DFT results

amorphous In3GaZn2O8 capped with amorphous HfO2, O atom (bonded to 2 Zn at 1.99 to 2.04 Å, 1 Hf at 2.12 Å and 1 In at 2.22 Å; 2.8 Å from the defect's centre; 1.1 Å into the amorphous In3GaZn2O8 from the interface) at an O vacancy with added NH (charge 0; 0.1 Å into the amorphous In3GaZn2O8 from the interface) in a stack / PBEsol ΔSCF on HSE06 geometries (remark: atoms' shifts narrowly missed their lab check; one small model of the interface; a lower structure may be missing) / O 1s chemical shift relative to the same atom in the absence of the defect: -0.01 eV / initial-state contribution to the O 1s core-level shift relative to the same atom without the defect: 0.05 eV / final-state component of the O 1s CLS vs. the same atom in the defect-free cell: -0.06 eV
GeSe2 glass, reaction Ge-Se + HBr → Ge-Br + H-Se of one molecule with one Ge-Se bond, at one 2.51 Å bond picked as typical, with the attacked Ge bonded to 3 Se and 1 Ge, and the leaving Se to 3 Ge at angles of 105° and 111° to the bond, at the transition state / r2SCAN+rVV10 (remark: a learned potential made the glass; the highest of 2 saddles; a higher saddle may lie on the way) / imaginary frequency (rest of the glass fixed): 646 cm⁻¹ / d(Ge–Se) between the attacked and leaving atoms: 3.89 Å / d(Ge–Br) between the attacked atom and the Br from the molecule: 2.38 Å / Br–H distance (Br from the molecule, H the transferred atom): 2.93 Å / leaving Se–transferred H separation: 1.68 Å
bare m-ZrO2(-111) surface, surface Zr atom (bonded to 6 O, and to O of the adsorbate; 1.4 Å below the adsorbate-free surface's top heavy atom; one of 2 alike) beside reacted CF3COOH (split into C2F3O2 (on Zr) and H (on O)), coverage 0.75 × 10¹⁴ cm⁻² / r2SCAN ΔSCF on r2SCAN+rVV10 geometries (remark: its lab check passed, but had no case like this; other products may be lower; less sure for a transition metal in a compound) / Zr 3d5/2 CLS relative to the substrate component: 0.01 eV / initial-state contribution to the Zr 3d5/2 core-level shift relative to the substrate peak: -0.07 eV / Zr 3d5/2 core-level shift from the substrate line (final-state part only): 0.08 eV
atomic O on the Co/Si-terminated CoSi2(110) surface, the most weakly bound atom of an adsorbed layer of 4.9 O atoms/nm² (4 per cell), with the others left on the surface, most stable site / rev-vdW-DF2 / largest O-induced displacement of a host atom (all O atoms in the cell combined): 0.10 Å / E_strain of the host lattice (whole cell, due to all O atoms): 0.23 eV
Mo(N(CH3)2)2* → Mo(N(CH3)2)* + N(CH3)2* on Si-terminated Mo5Si3(110) / RPBE//rev-vdW-DF2 / forward barrier Ea,fwd, referenced to the adsorbed reactant: 0.12 eV
amorphous In-Ga-Zn oxide (In:Ga:Zn = 2:3:1), O atom (bonded to 1 In and 2 Ga; 2.60 Å from the defect) at an O vacancy with one H 2.1 Å away (charge -1; as H on metal; the missing O was bonded to 1 In and 2 Ga; the metals nearest to the vacant site are Ga at 1.6 Å, Ga at 1.6 Å, In at 2.3 Å, Ga at 3.5 Å and Ga at 3.8 Å) / r2SCAN (remark: not checked against measurements; a learned potential made the glass; metals trap two of the electrons, and in HSE06 such forms are almost never as stable as charge +1; without the cell's charged background, about 0.2 eV higher per unit of positive charge; with the core hole its sign may differ) / ΔEB(O 1s, initial state) with respect to the pristine-film O average: 0.03 eV / initial-state chemical shift of the O 1s XPS binding energy from the same atom's defect-free value: -0.12 eV
ordered Hf0.5Zr0.5O2 [#7], Ti(Hf)-Y(Hf) complex, polar orthorhombic phase, Hf and Zr in alternate (001) planes, charge 0, spin 1/2, about C1 symmetry, nucleus: Ti with 7 O at 1.87 to 2.35 Å, part of the defect, 2.14 Å from the atom with the most spin / PBEsol on HSE06 geometries (remark: transition-metal guests' couplings missed their lab check; a lower, rearranged state exists; much of the isotropic part may be the PAW potential's error; the orbital term is left out, and may be large) / isotropic HFCC of titanium-47: 2.93 MHz
platinum dialuminide (PtAl2) [#225], O(i), alternative low-energy O site with 3 Al neighbours, off-lattice Pt relaxation, 1.15 Å from the closest ideal Pt position / RPBE on rescaled r2SCAN geometries (remark: not checked against measurements; the lowest interstitial has a host atom off its site, which may take a high barrier to reach) / ΔE vs. r2SCAN ground-state site (O coordinated by 3 Al, off-site host Pt), excl. ZPE: 0.01 eV
Si(110), with one H on each top Si atom, etch step (*Si)(*SiH)Si(OH)2 + HF(g) → (*Si)SiF(OH)2 + *SiH2 (HF breaking the Si-Si chain bond; once the site has reacted with 1 H2O), 1.25 nm² cell / r2SCAN+rVV10 (remark: not checked against measurements) / adsorption energy of the pre-reaction complex (negative if exothermic): -0.57 eV / relative energy of the product (separated reactants = 0): -0.65 eV / reaction energy from separated reactants to product at the most favorable site found: -0.91 eV
dissociation of adsorbed SiH(CH3)3 into adsorbed Si(CH3)3 and H on Mo(110) with 2.3 preadsorbed Cp ligands per nm², supercell area of 1.75 nm² / optB88-vdW//rev-vdW-DF2 (remark: the same calculation in rev-vdW-DF2 missed its lab check on clean surfaces' barriers; an adsorbed state may be short-lived) / forward barrier Ea,fwd, referenced to the adsorbed reactant: 0.12 eV
Ge on Ti's site in amorphous Ti38B25N37, mean over sites / RPBE on r2SCAN geometries (remark: not checked against measurements; a learned potential made the glass) / E_sub with μ_Ge and μ_Ti set to the bulk elements: 3.79 eV
amorphous In-Ga-Zn-O (In:Ga:Zn = 2:1:3), Zn atom (bonded to 4 O at 1.87 to 2.30 Å), quenched structure 5, no defects / r2SCAN (remark: such values missed their lab check; a learned potential made the glass) / zinc-67 quadrupolar coupling C_Q: 37.2 MHz / quadrupole asymmetry parameter η: 0.86
InAlP2 (P-4m2) with 3.12% S substitution for P (6.8×10²⁰ cm⁻³), chemically ordered alloy, periodic neutral impurities, r2SCAN lattice of the undoped host, spin-orbit coupling neglected / r2SCAN (remark: not checked against measurements) / EF − EC (rigid-band approximation, undoped host at the same electron concentration): 0.264 eV / density of states at the Fermi energy for a rigid-band model of the pristine host with equal electron density: 4.8e+21 per eV per cm³
a-SiOCN containing 11 at.% H (Si40O40N18C10H14 cell), reaction Si-C + H2S → Si-SH + H-C of one molecule with one Si-C bond, bond length 1.98 Å, site chosen for a low transition state and low product, attacked atom Si (2 O, 1 N, 1 C), leaving atom C (2 H, 2 Si, at 97°, 109° and 140° to the bond) / PBE0-D3(BJ) on r2SCAN+rVV10 geometries (remark: not checked against measurements; the glass is a bond-switching model; includes a lasting rearrangement of the glass) / pre-reactive complex energy relative to the separated reactants (free molecule and empty glass): 0.06 eV
tantalum carbide (TaC) [#225], bromine diffusing interstitially, in its equilibrium configuration Br kicks out a host C atom and occupies its site / PBEsol on rescaled r2SCAN geometries (remark: not checked against measurements; the small cell strains the interstitial, raising its energy; the small cell strains the saddle, raising its energy; a lower path may have been missed) / Em (3D diffusion, without ZPE): 4.37 eV / 3D diffusion barrier with r2SCAN zero-point correction: 4.37 eV
hexagonal lanthanum oxide [#164], Sn(La), charge -2, spin 1/2, about C1 symmetry, nucleus: La with 7 O at 2.34 to 3.04 Å, 3.67 Å from the atom with the most spin / DD-PBE0 on HSE06 geometries (remark: this charge is never the stable one) / spin density integrated over the atom's Voronoi cell: 0.046 electrons
a single H adatom on bare MgO(100) / transition-state theory on PBEsol with r2SCAN+rVV10's prefactor (remark: the same calculation in r2SCAN+rVV10 missed its lab check on barriers) / single-path hopping rate in the most favorable direction at 25 °C: 4.2e+07 s⁻¹ / single-path hopping rate in the most favorable direction at 100 °C: 7.9e+08 s⁻¹ / single-path hopping rate in the most favorable direction at 250 °C: 2.5e+10 s⁻¹ / single-path hopping rate in the most favorable direction at 400 °C: 1.9e+11 s⁻¹
Al2O3/In0.5Ga0.5As(110) interface with a nearby arsenic vacancy, 9.1 Å into the In0.5Ga0.5As from interface 2, the lower (110) face of In0.5Ga0.5As against Al2O3, site bonded to 2 Ga + 2 In / HSE06 (remark: one site in one model; one charge is only metastable; this method missed its lab check; includes rebonding) / ΔQ between the relaxed geometries of charge states +1 and -1: 20.9 amu^½ Å
pentatitanium trisilicide (Ti5Si3) [#193], vanadium diffusing interstitially / RPBE on r2SCAN geometries (remark: not checked against measurements) / migration energy along [001]: 0.39 eV / migration energy for three-dimensional diffusion: 2.03 eV / formation energy of the highest transition state for V migration, referenced to bulk V: 2.84 eV
the intermediate in the aqueous cleavage of the Ge-Ge bond of GeH(GeH3)2-GeH3 (a cluster model of germanium) by HF2⁻ with NH4⁺, 3 further explicit waters, etchant at 1 mol/L, its parts already together, direct path with no adduct; at this point: with the bond broken and a new group on the center / B3LYP-D4/C-PCM / d(Ge–Ge) for the bond to the leaving group: 3.401 Å / length of the new Ge-F bond: 2.000 Å / ∠(new bond, bond to LG): 159 deg
precursor complex in the gas-phase ligand metathesis of Ti(CH3)Cl3 with AlI3 giving TiCl3I and Al(CH3)I2, spin multiplicity 1 / r2SCAN-D4//ωB97X-D3(BJ) (remark: not checked against measurements) / relative enthalpy at 298 K (vs. separated reactants): -49.5 kJ/mol
single H substituting for one O in amorphous In–Si oxide of composition In:Si = 5:1, site mean / HSE06 (relaxed in HSE06) (remark: a learned potential made the glass; not checked against measurements; the RPA puts such levels lower in energy; some of its traps are shallow in r2SCAN, and may ionise in a larger cell; leaves out sites that trap nothing; at some sites another trap is over 1 eV lower) / (−/+) CTL below the CBM: -0.92 eV / energy separation EC − ET for the +1/-1 transition, each charge state having made any downhill hop: -1.10 eV
the gas-phase abstraction Mo(PhEt)2 + OH → Mo(cyclo[C(CH2CH2)CHCHCHCHCH])(PhEt) + H2O, PhEt: ethylbenzene / PBE0-D3(BJ)//ωB97X-D3(BJ) (remark: the same calculation in ωB97M-V missed its lab check on transition metals' reaction enthalpies) / heat of reaction ΔH at 298 K: -68.7 kJ/mol
galena (lead sulfide) [#225], Y(Pb), using elemental reference phases for the atomic chemical potentials / r2SCAN+rVV10 with HSE06 band edges (remark: not checked against measurements) / formation energy (EF = Eg/2): -4.30 eV / lowest-formation-energy charge state at midgap: 1 e